Calculations on YZrTe2 (P-3m1) with r²SCAN+rVV10 yield a theoretical bandgap energy of 0.00 eV.

With r²SCAN+rVV10, we obtain for the MgF2(100) (P42/mnm)/HfSiO4(110) (I41/amd) interface, coincidence cell 2 an interface separation energy of 1.93 J/m², a minimum atom–atom distance between film and substrate of 2.01 angstrom and a potential step due to the interface dipole of -0.313 eV.

With r²SCAN with HSE06 band edges, we obtain for BaPt on amorphous HfO2 (remark: a learned potential made the glass; doubtful) a hole injection barrier of 4.61 eV.

With r²SCAN+rVV10, we obtain for the Cu(100) (Fm-3m)/FePd(001) (P4/mmm) interface an interface separation energy of 3.84 J/m², a minimum atom–atom distance between film and substrate of 2.41 angstrom and a work function of Cu minus that of FePd of 0.322 eV.